Simulation summary

RuCp2 adsorbed on Ru(10-15) by rev-vdW-DF2 (remark: some starts fell apart, so it may be short-lived) => d_min(Ru_ads-Ru_surf) 2.56 Å, shortest C-Ru distance (adsorbate C, surface Ru) 2.14 Å, longest C-C bond length in the adsorbate 1.50 Å, maximum Ru-C bond length within the adsorbate 2.50 Å